- MoPd6Zn in P4/mmm, neutral Mo vacancy, 32-atom cell, from the pure elements: PET-OMat-S (machine-learned potential) defect formation enthalpy ΔH$_{f}$ 1.2 eV
- SrPSe$_{3}$ in P2$_{1}$/c, no. 14, (100)-oriented surface, 11.5 Å thick film: DFT-r2SCAN electron affinity χ 3.2 eV
- Sn$_{6}$Ge$_{5}$Si in P3m1, no. 156, Ga substitutional on Sn (site 4 of 6), sublattice concentration 1/24: DFT-PBEsol (remark: doubtful: the average over energy may be far from the value at the Fermi level itself, and can even change the other way) mean density of states in a window of roughly ±0.4 eV centred on E$_{F}$ 0.169 states/eV per atom
- Ca$_{2}$CdAsBi in Cmc2$_{1}$, no. 36, (110)-oriented surface, 8.6 Å thick film: DFT-PBEsol specific surface energy 0.8 J m⁻²
- NaInGe in F-43m, Cd substituting for Na, 1 in 8: AM05 mean density of states in a window of roughly ±0.4 eV centred on E$_{F}$ 0.173 states/eV per atom
- intermetallic BaCd$_{2}$ in Imma, no. 74, (110)-oriented surface, 11.0 Å thick film: DFT-HSE06 mean density of states in a window of roughly ±0.2 eV centred on E$_{F}$ 0.677 states/eV per atom
- WRh3 in P63/mmc, Cd substituting for Rh, 1 in 18: DFT-r2SCAN mean density of states in a window of roughly ±0.4 eV centred on E$_{F}$ 0.669 states/eV per atom
- intermetallic Pt$_{2}$CuAl in Pmmm, no. 47: HSE03 mean density of states in a window of roughly ±0.4 eV centred on E$_{F}$ 0.203 states/eV per atom
- Sc5MnCu4 in P4/mmm, (110) surface, 6.7 Å film: r2SCAN+rVV10 (remark: doubtful) spin polarization ratio near the Fermi energy -2.96 %
- Ca$_{2}$PbSnO$_{6}$ (calcium lead tin oxide) in P2$_{1}$/c, no. 14, (010)-oriented surface, 11.6 Å thick film: DFT-PBEsol specific surface energy 1.2 J m⁻²
- MgSnO$_{2}$ (magnesium tin oxide) in Pmm2, no. 25, Ge substitutional on Sn (site 1 of 2), sublattice concentration 1/6: TPSS calculated maximum gap around the Fermi energy 1.351 eV, calculated energy of the lowest unoccupied state relative to the highest occupied state 1.351 eV
- MgPtNiAl in F-43m: DFT-PBEsol volume 14 Å³/atom
- intermetallic Sc$_{2}$ZrZn in P4/mmm, no. 123, (110)-oriented surface, 4.5 Å thick film: optB88-vdW work function 3.6 eV
- intermetallic Mg$_{2}$PdBi in P4/mmm, no. 123: DFT-PBEsol mean density of states in a window of roughly ±0.4 eV centred on E$_{F}$ 0.363 states/eV per atom
- Cd6HgSe7 in R3m, neutral Se vacancy (site 1 of 7), 42-atom cell, from the pure elements: DFT-r2SCAN defect formation enthalpy ΔH$_{f}$ 3.0 eV
- intermetallic Ru$_{2}$Ni$_{2}$Cu in I4/mmm, no. 139, (110)-oriented surface, 7.4 Å thick film: DFT-r2SCAN mean density of states in a window of roughly ±0.2 eV centred on E$_{F}$ 1.120 states/eV per atom
- ZnAlAsS in R3m, (11-20) surface, 3.9 Å film: DFT-HSE06 electron affinity χ 2.9 eV
- CaC$_{6}$ (calcium carbide) in P6$_{3}$/mmc, no. 194: DFT (LDA) mean density of states in a window of roughly ±0.4 eV centred on E$_{F}$ 0.213 states/eV per atom
- AgCuO$_{2}$ (silver copper oxide) in P6$_{3}$/mmc, no. 194, neutral O-site vacancy, cell size N$_{atoms}$ = 32: DFT-r2SCAN mean radial displacement of the defect's first coordination shell (positive outward) -0.027 Å, displacement d$_{max}$ of the most displaced host atom 0.154 Å
- Ir3Rh in P4/mmm, Cu substituting for Ir (next to 12 Ir), 1 in 24: DFT-r2SCAN mean density of states in a window of roughly ±0.4 eV centred on E$_{F}$ 1.005 states/eV per atom
- MgSc$_{2}$Br$_{6}$ (magnesium scandium bromide) in C2/m, no. 12: rVV10 mean density of states in a window of roughly ±0.4 eV centred on E$_{F}$ 0.528 states/eV per atom
- intermetallic BaSrPdAl in R3m, no. 160, (11$\bar{2}$0)-oriented surface, 4.4 Å thick film: DFT-HSE06 (remark: doubtful) mean density of states in a window of roughly ±0.2 eV centred on E$_{F}$ 0.668 states/eV per atom
- AgIn$_{3}$Sn$_{2}$S$_{8}$ (silver indium tin sulfide) in R3m, no. 160, Te substitutional on S (next to 1 Ag, 2 In and 1 Sn), sublattice concentration 1/16: DFT (LDA) (remark: doubtful: it includes the strain energy of another functional's geometry) ΔE$_{sub}$ 0.8 eV
- CaSn$_{2}$Br$_{6}$ (calcium tin bromide) in C2/m, no. 12, atomically thin sheet, 3L: rVV10 valence band maximum below the vacuum level 6.5 eV
- KTaO3 in Pm-3m, Mg substituting for K, 1 in 8: r2SCAN+D3(BJ)-ATM (remark: doubtful: the cell's symmetry or starting geometry may have kept it from a lower structure) ΔE$_{sub}$ 1.8 eV
- CsPbTlBr6 in P312, (11-20) surface, 7.5 Å film: DFT-PBEsol valence band maximum below the vacuum level 6.6 eV
- intermetallic YPt$_{2}$Cu$_{2}$ in I4/mmm, no. 139: MACE-MPA-0 (machine-learned potential) G$_{VRH}$ 30.67 GPa, Young's modulus E in the Hill approximation 84.99 GPa, stiffness matrix element C11 143.6 GPa, stiffness matrix element C12 97.95 GPa, stiffness matrix element C13 115.2 GPa, stiffness matrix element C33 201.3 GPa
- ScZnCrO$_{4}$ (scandium zinc chromium oxide) in Imma, no. 74, S substitutional on O (next to 2 Cr, 1 Sc and 1 Zn), sublattice concentration 1/16: DFT (LDA) total spin magnetic moment of the cell 0.000 Bohr magnetons, highest spin moment of any atom 2.230 Bohr magnetons
- LaNiGe (lanthanum nickel germanide) in P6$_{3}$/mmc, no. 194, neutral La-site vacancy, cell size N$_{atoms}$ = 24: DFT (LDA) mean density of states in a window of roughly ±0.4 eV centred on E$_{F}$ 0.924 states/eV per atom
- Cd2HgS2Te in I-4m2, (100) surface, 8.6 Å film: DFT-HSE06 specific surface energy 0.2 J m⁻²
- Rh2CoAl4 in P4/mmm, neutral Al vacancy, 28-atom cell, from the pure elements: MACE-MPA-0 (machine-learned potential) defect formation enthalpy ΔH$_{f}$ 2.6 eV
- ZrSSe in P2/m, no. 10, atomically thin sheet, 3L: r2SCAN+D3(BJ) electron affinity χ 5.4 eV